hexagonal KZrCl₃ [#194] by PBEsol -> formation energy per atom -1.71 eV/atom
hexagonal Mn₃N [#182], +1.6% biaxial strain in the (10-10) plane by r2SCAN -> net magnetic moment μ 2.34 μB per atom
tetragonal BaLa₄Y₄ [#139] by PBEsol -> minimum optical phonon frequency ω_min at the Γ point (imaginary modes negative) 56.29 cm⁻¹
cubic Ta₇Co [#200] by LDA -> density of states within about 0.2 eV of the Fermi energy 1.029 states/eV per atom
orthorhombic BaSrIrO₄ [#65] by SevenNet-l3i5 (machine-learned potential) -> average volume per atom 15.1 Å3/atom
trigonal ZrTaS₂Te₂ [#156], -3.6% uniaxial strain along [1-100] by r²SCAN+D3(BJ) -> density of states within about 0.2 eV of the Fermi energy 0.533 states/eV per atom, E(ε) − E(0) 8.798 meV per atom, uniaxial stress (tension positive) -3.415 GPa
orthorhombic Fe₂Ir₅Si [#55] by PBEsol (remark: not the ground state) -> formation energy per atom -0.16 eV/atom
triclinic As₂S₃ [#2], -1% biaxial strain in the (001) plane by HSE06+D3 -> calculated bandgap energy 2.79 eV [experiment: unstrained As2S3 (amorphous): optical gap 2.3 eV (approximate one-photon absorption edge)]